Computed values

PBEsol predicts that Si: silicon with 1 As and 1 B added, and 1 Si removed, in charge state +1, structure 77aed7 has an energy from the start of -0.26 eV.
PBEsol gives HfO2: monoclinic HfO2 with 1 Si and 2 H added, and 1 Hf and 1 O removed, in charge state −2, structure a43e76 an energy from the start of -1.02 eV.